DFT results

polar orthorhombic (Pca21) Hf0.5Zr0.5O2 with Y on 9.38% of the cation sites and V on 9.38% of the cation sites, fully relaxed, one Hf13Zr13Y3V3O64 SQS, uniform shift-across (SA) switching path through Pbcm, O passing through the cation planes; LDA (remark: not checked against measurements; the polar phase is strongly distorted); ferroelectric switching barrier 95.4 meV per formula unit; energy difference between the reversed and initial states at fixed dopant positions 12.6 meV per formula unit; switched charge density along c divided by two (Ps) 77.1 μC cm⁻²
wurtzite GaN co-doped with Zn (16.7% of cation sites) and Hf (16.7% of cation sites), (0001) thin film, -2% epitaxial strain, one Ga32Zn8Hf8N48 SQS supercell, lowest unconstrained path found for ferroelectric switching of 48 f.u.; r2SCAN+rVV10 (remark: not checked against measurements); ferroelectric switching barrier 105.8 meV per formula unit
wurtzite ZnO with 4.17% Co on the cation sublattice, zero pressure, single Zn46Co2O48 SQS realization, lowest switching path found with all atoms free to move independently, 48 f.u.; HSE06 on r2SCAN+rVV10 geometries (remark: not checked against measurements; a structure has almost no gap, so the k-mesh may be too coarse); ferroelectric switching barrier 55.1 meV per formula unit
wurtzite AlN with Zn on 8.33% of the cation sites and Ge on 8.33% of the cation sites, stress-free, one quasi-random Al40Zn4Ge4N48 cell, lowest unconstrained path found for polarization reversal in 48 formula units; r2SCAN+rVV10 (remark: not checked against measurements); ferroelectric switching barrier 94.0 meV per formula unit
polar orthorhombic (Pca21) ZrO2 with La on 6.25% of the cation sites and Nb on 6.25% of the cation sites, (001) film at -2% biaxial strain, one quasi-random Zr28La2Nb2O64 cell, uniform polarization reversal through the tetragonal structure; r2SCAN+rVV10 (remark: not checked against measurements); ferroelectric switching barrier 26.8 meV per formula unit; energy difference between the reversed and initial states at fixed dopant positions -7.0 meV per formula unit; switched charge density along c divided by two (Ps) 57.5 μC cm⁻²
polar orthorhombic (Pca21) ZrO2 with Y on 6.25% of the cation sites and Nb on 6.25% of the cation sites, ε = +2% (biaxial), (001) film, Zr28Y2Nb2O64 SQS supercell, uniform P reversal, spacer and polar layers trading places; LDA (remark: not checked against measurements); ferroelectric switching barrier 22.7 meV per formula unit; energy difference between the reversed and initial states at fixed dopant positions -1.5 meV per formula unit; switched charge density along c divided by two (Ps) 49.6 μC cm⁻²
polar orthorhombic (Pca21) Hf0.25Zr0.75O2 with Mg on 3.12% of the cation sites and compensating vacancies on 1.56% of the O sites, stress-free, one quasi-random Zr24Hf7MgO63 cell, uniform polarization reversal with oxygen crossing the cation planes, through Pbcm; HSE06 on r2SCAN+rVV10 geometries (remark: not checked against measurements); ferroelectric switching barrier 161.9 meV per formula unit
polar orthorhombic (Pca21) ZrO2 with Sr on 3.12% of the cation sites and Ta on 6.25% of the cation sites, fully relaxed, one Zr29Ta2SrO64 SQS, uniform shift-across (SA) switching path through Pbcm, O passing through the cation planes; r2SCAN (remark: not checked against measurements); ferroelectric switching barrier 137.3 meV per formula unit; energy difference between the reversed and initial states at fixed dopant positions -0.1 meV per formula unit; switched charge density along c divided by two (Ps) 67.9 μC cm⁻²
polar orthorhombic (Pca21) HfO2 with Al on 3.12% of the cation sites and H on 1.56% of the anion sites, stress-free, one quasi-random Hf31AlO63H cell, uniform polarization reversal through the tetragonal structure; r2SCAN (remark: not checked against measurements; the tetragonal structure is distorted); ferroelectric switching barrier 74.3 meV per formula unit; energy difference between the reversed and initial states at fixed dopant positions 15.2 meV per formula unit; switched charge density along c divided by two (Ps) 49.8 μC cm⁻²
hexagonal wurtzite Al0.67Sc0.33N with 8.33% anion-site As doping, zero stress, single Al32Sc16N44As4 SQS, homogeneous polarization switching via the nonpolar h-BN-like phase; r2SCAN+rVV10 (remark: not checked against measurements); ferroelectric switching barrier 208.4 meV per formula unit; energy difference between the reversed and initial states at fixed dopant positions 8.9 meV per formula unit; switched charge density along c divided by two (Ps) 105.7 μC cm⁻²
polar o-HfO2 with 6.25% of the cations replaced by Gd and 1.56% of the O sites left vacant as compensation, ε = +1% (biaxial), (001) film, Hf30Gd2O63 SQS supercell, uniform P reversal, spacer and polar layers trading places; r2SCAN+rVV10 (remark: not checked against measurements); ferroelectric switching barrier 37.6 meV per formula unit; energy difference between the reversed and initial states at fixed dopant positions 15.7 meV per formula unit; switched charge density along c divided by two (Ps) 45.7 μC cm⁻²
wurtzite ZnO with Cd on 8.33% of the cation sites, (0001) film at -3% biaxial strain, one quasi-random Zn44Cd4O48 cell, lowest unconstrained path found for polarization reversal in 48 formula units; LDA (remark: not checked against measurements); ferroelectric switching barrier 75.3 meV per formula unit
wurtzite AlN co-doped with Ca (16.7% of cation sites) and Ti (16.7% of cation sites), (0001) thin film, -2% epitaxial strain, one Al32Ca8Ti8N48 SQS supercell, lowest unconstrained path found for ferroelectric switching of 48 f.u.; LDA (remark: not checked against measurements); ferroelectric switching barrier 63.4 meV per formula unit
polar orthorhombic (Pca21) ZrO2 with Ba on 6.25% of the cation sites and compensating vacancies on 3.12% of the O sites, (001) film at 0% biaxial strain, one quasi-random Zr30Ba2O62 cell, lowest unconstrained path found for polarization reversal in 32 formula units; PBEsol (remark: not checked against measurements); ferroelectric switching barrier 24.8 meV per formula unit
polar o-Hf0.5Zr0.5O2 with 6.25% of the cations replaced by Ca and 3.12% of the O sites left vacant as compensation, (001) thin film, 0% epitaxial strain, one Hf15Zr15Ca2O62 SQS supercell, lowest unconstrained path found for ferroelectric switching of 32 f.u.; LDA (remark: not checked against measurements; the path passes a structure below both polar states); ferroelectric switching barrier 30.8 meV per formula unit
polar orthorhombic (Pca21) ZrO2 with Mg on 6.25% of the cation sites and Nb on 12.5% of the cation sites, fully relaxed, one Zr26Nb4Mg2O64 SQS, uniform shift-across (SA) switching path through Pbcm, O passing through the cation planes; r2SCAN+rVV10 (remark: not checked against measurements); ferroelectric switching barrier 128.7 meV per formula unit; energy difference between the reversed and initial states at fixed dopant positions 5.1 meV per formula unit; switched charge density along c divided by two (Ps) 68.7 μC cm⁻²
Pca2₁ Hf0.5Zr0.5O2 with an uncompensated oxygen-vacancy concentration of 1.56% of the O sublattice, (001) thin film, 0% epitaxial strain, one Hf16Zr16O63 SQS supercell, lowest unconstrained path found for ferroelectric switching of 32 f.u.; r2SCAN (remark: not checked against measurements; a path that begins at a vacancy wasn't tried); ferroelectric switching barrier 36.7 meV per formula unit
polar orthorhombic (Pca21) HfO2 with Y on 12.5% of the cation sites and Mo on 6.25% of the cation sites, zero stress, single Hf26Y4Mo2O64 SQS cell, homogeneous polarization switching with polar and spacer layers interchanged; PBEsol (remark: not checked against measurements; another path to the same state is lower); ferroelectric switching barrier 69.5 meV per formula unit
polar orthorhombic (Pca21) Hf0.5Zr0.5O2 with Sc on 12.5% of the cation sites and W on 6.25% of the cation sites, zero pressure, single Hf13Zr13Sc4W2O64 SQS realization, lowest switching path found with all atoms free to move independently, 32 f.u.; r2SCAN+rVV10 (remark: not checked against measurements); ferroelectric switching barrier 28.4 meV per formula unit
polar o-HfO2 with 12.5% of the cations replaced by Sc and 3.12% of the O sites left vacant as compensation, (111) thin film, in-plane biaxial strain -2%, one Hf28Sc4O62 quasirandom supercell, homogeneous ferroelectric switching along the Pbcm path in which O²⁻ penetrates the cation planes; r2SCAN+rVV10 (remark: not checked against measurements; includes an atom's hop to another site); ferroelectric switching barrier 164.2 meV per formula unit; energy difference between the reversed and initial states at fixed dopant positions 7.0 meV per formula unit; switched charge density along c divided by two (Ps) 72.2 μC cm⁻²; out-of-plane Ps 43.1 μC cm⁻²
polar o-Hf0.5Zr0.5O2 with 6.25% of the cations replaced by Pr and 1.56% of the O sites left vacant as compensation, zero stress, one Hf15Zr15Pr2O63 SQS supercell, coherent switching path through the t-phase; PBEsol (remark: not checked against measurements; the tetragonal structure is distorted); ferroelectric switching barrier 47.2 meV per formula unit; energy difference between the reversed and initial states at fixed dopant positions 32.2 meV per formula unit; switched charge density along c divided by two (Ps) 48.3 μC cm⁻²
polar orthorhombic (Pca21) Hf0.75Zr0.25O2 with Mg on 3.12% of the cation sites and compensating vacancies on 1.56% of the O sites, stress-free, one quasi-random Hf23Zr8MgO63 cell, uniform polarization reversal with oxygen crossing the cation planes, through Pbcm; r2SCAN+rVV10 (remark: not checked against measurements); ferroelectric switching barrier 150.0 meV per formula unit; energy difference between the reversed and initial states at fixed dopant positions -2.3 meV per formula unit; switched charge density along c divided by two (Ps) 66.5 μC cm⁻²
polar o-Hf0.5Zr0.5O2 with 3.12% of the cations replaced by Ba and 1.56% of the O sites left vacant as compensation, ε = 0% (biaxial), (001) film, Zr16Hf15BaO63 SQS supercell, uniform P reversal, spacer and polar layers trading places; HSE06 on r2SCAN+rVV10 geometries (remark: not checked against measurements); ferroelectric switching barrier 58.7 meV per formula unit
wurtzite AlN with Mg on 8.33% of the cation sites and Si on 8.33% of the cation sites, (0001) film at 0% biaxial strain, one quasi-random Al40Mg4Si4N48 cell, uniform polarization reversal through the layered hexagonal structure; r2SCAN+rVV10 (remark: not checked against measurements); ferroelectric switching barrier 420.5 meV per formula unit; energy difference between the reversed and initial states at fixed dopant positions 2.1 meV per formula unit; switched charge density along c divided by two (Ps) 135.2 μC cm⁻²